{"compound": "triclinic In₁₁C₂₀F₁₇", "space_group": "P1, triclinic", "method": "r²SCAN+rVV10", "theoretical density [g/cm3]": 4.31, "formation energy ΔEcp relative to the most competing phases [meV atom⁻¹]": 25, "energy of cohesion [eV/atom]": 5.45, "total density of states (TDOS) at EF [per eV per atom]": 0.00}
{"compound": "Mn2Ir2Al", "space_group": "I4/mmm", "method": "r2SCAN", "theoretical density [g/cm3]": 12.45, "energy of cohesion [eV/atom]": 5.50, "total density of states (TDOS) at EF [per eV per atom]": 0.24}
{"compound": "orthorhombic Mn₃Ru", "space_group": "Immm, orthorhombic", "method": "r2SCAN", "rigidity modulus [GPa]": 57, "tensile modulus [GPa]": 150}
{"compound": "monoclinic Ti₃Ag₂Ge₃", "space_group": "C2/m, monoclinic", "system": "spin-restricted", "method": "r2SCAN", "theoretical density [g/cm3]": 7.28, "energy of cohesion [eV/atom]": 4.34, "total density of states (TDOS) at EF [per eV per atom]": 0.465}
{"compound": "tetragonal Li₂Mg₉Ni₄HfO₁₆", "space_group": "I4/mmm, tetragonal", "method": "r2SCAN", "bulk modulus B [GPa]": 166}
{"compound": "orthorhombic LaO(O₂)", "space_group": "Cmcm, orthorhombic", "method": "r2SCAN", "bulk modulus B [GPa]": 98}
{"compound": "MoAl4C3", "space_group": "P-1", "method": "r2SCAN", "cell volume per atom [Å3/atom]": 14.0}
{"compound": "tetragonal W₄Tc", "space_group": "P4₂/mmc, tetragonal", "method": "r2SCAN", "E_f [eV/atom]": 0.07}
{"compound": "tetragonal Ca₅NiPd₂N₂", "space_group": "P4/mmm, tetragonal", "system": "double counting: fixed, bands: pbesol, kelvin: 600", "method": "PBEsol+DMFT at 600 K with a fixed double counting, paramagnetic", "paramagnetic DMFT band gap [eV]": 0.0, "DMFT mass enhancement 1/Z": 4.85, "electronic specific heat coefficient γ per formula unit from dynamical mean-field theory [mJ/(mol K²)]": 72.9, "largest long-lived local moment along one axis in paramagnetic DMFT [Bohr magnetons]": 0.73, "highest DMFT-calculated instantaneous local moment along the quantization axis [Bohr magnetons]": 1.07}
{"compound": "monoclinic Nb₃Cr₂In", "space_group": "Pm, monoclinic", "method": "r2SCAN", "net spin moment [μB per atom]": 0.00}
{"compound": "tetragonal AlWO₄", "space_group": "I4₁md, tetragonal", "method": "r2SCAN", "E_f [eV/atom]": -2.62}
{"compound": "SnSe3", "space_group": "P1", "method": "r²SCAN+rVV10", "theoretical density [g/cm3]": 5.29, "formation energy ΔEcp relative to the most competing phases [meV atom⁻¹]": 19, "energy of cohesion [eV/atom]": 3.21}